| compound | space group | functional | speed of sound (longitudinal, polycrystalline) [km/s] | polycrystalline transverse sound velocity [km/s] | θ_D from the mean sound velocity [K] |
|---|---|---|---|---|---|
| Mo7Ir | Pm-3 | DFT (PBEsol) | 6.261 | 3.289 | 441.2 |
| A15 Zr3Au | - | PET-OMAD-S (machine-learned potential) | 4.533 | 2.500 | 304.6 |
| CaNi4S6O2 | R-3m | DFT (PBEsol) | 4.877 | 2.493 | 316.1 |
| Hf3Cu2Ag | Cmm2 | DFT (PBEsol) | 4.176 | 2.192 | 282.8 |